DFT results

When Y substituting for La in La2Au3GaAl4 (C222) (1 in 6) is calculated with SevenNet-l3i5 (machine-learned potential), the energy of substitution is 0.36 eV.
We ran vdW-DF2 on Co replacing Ni in Ni$_2$Si$_3$ (P6$_3$/mmc) (1 in 12) (remark: doubtful: it includes the strain energy of another functional's geometry) and found that its energy of substitution is -0.07 eV.
When Ti substituting for Pt in L10 CoPt (P4/mmm) (1 in 16) is calculated with PBEsol (remark: doubtful), the energy of substitution is -1.41 eV.
When La replacing Y in AlScY$_2$N$_4$ (C2/m) (1 in 8) is calculated with r2SCAN (remark: doubtful: the cells may differ in a second way, such as a distortion that only some of them made, so their differences needn't come from the stated change), the energy of substitution is 1.57 eV.